First-principles data

NbW2MoS8 (Imm2) was studied in r2SCAN+SOC, where its density of states N(E) averaged over approximately EF ± 0.4 eV equals 0.272 states/eV per atom.

Within GGA-PBEsol, Ga_B in Sc2Ni6B (Fm-3m) (site fraction 1/4) (remark: doubtful: the average over energy may be far from the value at the Fermi level itself, and can even change the other way) is found to have a density of states N(E) averaged over approximately EF ± 0.4 eV of 0.508 states/eV per atom.

Ga_Sb in NbSiSb (P4/nmm) (site fraction 1/8) was studied in GGA-PBEsol, where its density of states N(E) averaged over approximately EF ± 0.4 eV equals 0.252 states/eV per atom.

Within GGA-PBEsol, NbCoNiAl (F-43m) is found to have a density of states N(E) averaged over approximately EF ± 0.4 eV of 0.914 states/eV per atom, a spin polarisation of the electronic states near the Fermi level of -17.55 % and a maximum site-projected spin moment of 0.500 μ_B.

Ni_Pd in 1T-PdSe2 (site fraction 1/9) was studied in SCAN+rVV10, where its density of states N(E) averaged over approximately EF ± 0.4 eV equals 0.364 states/eV per atom.

Within r2SCAN meta-GGA, Au substituting for Sn in Ti5Sn3 (P63/mcm) (1 in 12) is found to have a density of states N(E) averaged over approximately EF ± 0.4 eV of 0.841 states/eV per atom.

Within optPBE-vdW, Pd2Cu3Ga8 (Cmmm) is found to have a density of states N(E) averaged over approximately EF ± 0.4 eV of 0.310 states/eV per atom.

Within GGA-PBEsol, Nb6Al7 (R-3m) is found to have a density of states N(E) averaged over approximately EF ± 0.4 eV of 0.592 states/eV per atom.

Within optB88-vdW, Mg6FeO8 (Fm-3m) is found to have a density of states N(E) averaged over approximately EF ± 0.4 eV of 0.268 states/eV per atom, a spin polarisation of the electronic states near the Fermi level of -99.94 % and a maximum site-projected spin moment of 1.724 μ_B.

Sn_Si (site 2 of 2) in Ca2AgSi3 (Fmmm) (site fraction 1/12) was studied in HISS, where its density of states N(E) averaged over approximately EF ± 0.4 eV equals 0.132 states/eV per atom.

Within r2SCAN+SOC, Pb_Al in Ta5AlSi2 (Fmmm) (site fraction 1/4) is found to have a density of states N(E) averaged over approximately EF ± 0.4 eV of 0.264 states/eV per atom.

Ba2Nb5O9 (P4/mmm) was studied in rev-vdW-DF2, where its density of states N(E) averaged over approximately EF ± 0.4 eV equals 0.209 states/eV per atom.

Neutral Co_i in SrRhCoO6 (P312) (27 atoms/cell) was studied in optB88-vdW, where its density of states N(E) averaged over approximately EF ± 0.4 eV equals 0.720 states/eV per atom, its spin polarisation of the electronic states near the Fermi level equals -9.42 %, its net spin magnetization integrated over the cell equals 3.005 μ_B and its maximum site-projected spin moment equals 0.350 μ_B.

Within r2SCAN+rVV10, Hf_Ti in Ti2PtCuAl2 (P-6m2) (site fraction 1/16) (remark: doubtful: the cells may differ in a second way, such as a distortion that only some of them made, so their differences needn't come from the stated change) is found to have a density of states N(E) averaged over approximately EF ± 0.4 eV of 0.657 states/eV per atom.

Within GGA-PBEsol, neutral Yb_i in half-Heusler YbPdBi (24 atoms/cell) (remark: doubtful) is found to have a density of states N(E) averaged over approximately EF ± 0.4 eV of 5.658 states/eV per atom.

GdNiP (P63/mmc) was studied in MS0, where its density of states N(E) averaged over approximately EF ± 0.4 eV equals 0.375 states/eV per atom, its spin polarisation of the electronic states near the Fermi level equals 32.27 % and its maximum site-projected spin moment equals 6.946 μ_B.